First-principles data

| Formula | Space group | Case | Theory | Remark | Result | measured |
|---|---|---|---|---|---|---|
| CuInTlCl₂Br₂ | Cmcm, #63 | - | hybrid DFT (HSE06) | - | electronic DOS in a window of about ±0.4 eV centered on the Fermi energy 0.348 states/eV per atom | - |
| D019 SnTi₃ | - | Ag replacing Sn (Ag(Sn)), 16.7% Ag-doped | vdW-DF3-opt1 | doubtful: the average over energy may be far from the value at the Fermi level itself, and can even change the other way | electronic DOS in a window of about ±0.4 eV centered on the Fermi energy 1.249 states/eV per atom | - |
| ZnPtMg | F4̄3m, #216 | - | DFT (r2SCAN) | doubtful | electronic DOS in a window of about ±0.4 eV centered on the Fermi energy 0.327 states/eV per atom; VRH shear modulus G 21.15 GPa; aggregate Young's modulus Y (VRH) 59.03 GPa; C44 19.23 GPa; Poisson's ratio (Voigt–Reuss–Hill average) 0.396; speed of sound (longitudinal, polycrystalline) 3.785 km s⁻¹ | - |
| Zr₆C₃O₂ | C2/m, #12 | - | HSE12s | - | electronic DOS in a window of about ±0.4 eV centered on the Fermi energy 0.249 states/eV per atom | - |
| Rh₃La₂Ge | R3̄m, #166 | neutral La vacancy (V(La)), 24 atoms per supercell | r2SCAN+SOC | - | electronic DOS in a window of about ±0.4 eV centered on the Fermi energy 0.495 states/eV per atom | - |
| NiTi₂ | Fd3̄m, #227 | As replacing Ni (As(Ni)), 1 of 8 replaced | hybrid DFT (HSE06) | - | electronic DOS in a window of about ±0.4 eV centered on the Fermi energy 0.557 states/eV per atom | - |
| InCu₆Si | Pmm2, #25 | neutral H interstitial (Hᵢ), 32 atoms per supercell | DFT-PBEsol | - | electronic DOS in a window of about ±0.4 eV centered on the Fermi energy 0.268 states/eV per atom | - |
| Al₆FeGe₂ | P31m, #157 | Si replacing Ge (Si(Ge)), 1 of 12 replaced | DFT-PBEsol | doubtful: the cells may differ in a second way, such as a distortion that only some of them made, so their differences needn't come from the stated change | electronic DOS in a window of about ±0.4 eV centered on the Fermi energy 0.292 states/eV per atom | - |
| Al₂CuNiCo | P3m1, #156 | - | SCAN | - | electronic DOS in a window of about ±0.4 eV centered on the Fermi energy 0.565 states/eV per atom | - |
| GaB₅P₆ | P3m1, #156 | O replacing P (O(P)) (site 2 of 6), 5.56% O-doped | DFT (r2SCAN) | - | electronic DOS in a window of about ±0.4 eV centered on the Fermi energy 0.061 states/eV per atom | - |
| Zn₅Ir₆Ge | Cmmm, #65 | neutral Ge on the Zn site (Ge(Zn)) (site 3 of 3), 36 atoms per supercell | rev-vdW-DF2 | - | electronic DOS in a window of about ±0.4 eV centered on the Fermi energy 0.353 states/eV per atom | - |
| W2MoReS8 | Imm2 | neutral S vacancy (site 1 of 4), 24-atom cell | GFN1-xTB (tight binding) | - | electronic DOS in a window of about ±0.4 eV centered on the Fermi energy 0.176 states/eV per atom | - |
| Ni₂PO₅ | Fddd, #70 | As replacing P (As(P)), 1 of 4 replaced | DFT (r2SCAN) | - | electronic DOS in a window of about ±0.4 eV centered on the Fermi energy 0.203 states/eV per atom; net spin magnetization integrated over the cell 0.001 Bohr magnetons; largest atomic spin magnetic moment 1.444 Bohr magnetons | - |
| Al₃Cu₂ | P3̄m1, #164 | - | OFR2 | - | electronic DOS in a window of about ±0.4 eV centered on the Fermi energy 0.255 states/eV per atom | - |
| Pd₂Pt₃Mg₂ | C2/m, #12 | Cu replacing Pt (Cu(Pt)) (next to 3 Mg, 5 Pd and 4 Pt), 1 of 12 replaced | DFT (r2SCAN) | - | electronic DOS in a window of about ±0.4 eV centered on the Fermi energy 0.531 states/eV per atom | - |
| Y3PtPd2In3 | P31m | neutral H interstitial, 27-atom cell | MS-B86bl | - | electronic DOS in a window of about ±0.4 eV centered on the Fermi energy 0.584 states/eV per atom | - |
| Cr3Si-type PtTi₃ | - | Cd replacing Ti (Cd(Ti)), 8.33% Cd-doped | vdW-DF-C09 | - | electronic DOS in a window of about ±0.4 eV centered on the Fermi energy 1.162 states/eV per atom | - |
| L12-ordered PtFe₃ | - | - | rMS-RPBEl | - | electronic DOS in a window of about ±0.4 eV centered on the Fermi energy 0.963 states/eV per atom; spin polarization ratio near the Fermi energy -56.64 %; largest atomic spin magnetic moment 2.807 Bohr magnetons | ordered moment = 2.7 μB (ordered fcc, for Fe) |
| Sr2Zn4GeSi3 | P-4m2 | In substituting for Si (4-fold site), 1 in 12 | DFT (r2SCAN) | doubtful | electronic DOS in a window of about ±0.4 eV centered on the Fermi energy 0.180 states/eV per atom | - |
| GaCuZr | F4̄3m, #216 | - | hybrid DFT (HSE06) | - | electronic DOS in a window of about ±0.4 eV centered on the Fermi energy 0.171 states/eV per atom | - |
| RuYSi | P4/nmm, #129 | Ti replacing Ru (Ti(Ru)), 1 of 8 replaced | DFT (LDA) | - | electronic DOS in a window of about ±0.4 eV centered on the Fermi energy 0.746 states/eV per atom | - |
| Pd₅Si | Cmcm, #63 | Pb replacing Si (Pb(Si)), 1 of 6 replaced | mBEEF | - | electronic DOS in a window of about ±0.4 eV centered on the Fermi energy 0.683 states/eV per atom | - |
| Ag8CuIn3 | P3m1 | - | DFT-PBEsol | - | electronic DOS in a window of about ±0.4 eV centered on the Fermi energy 0.284 states/eV per atom | - |
| Zr₅GeSb₃ | P6₃/mcm, #193 | Si replacing Sb (Si(Sb)), 1 of 12 replaced | hybrid DFT (HSE06) | - | electronic DOS in a window of about ±0.4 eV centered on the Fermi energy 0.373 states/eV per atom | - |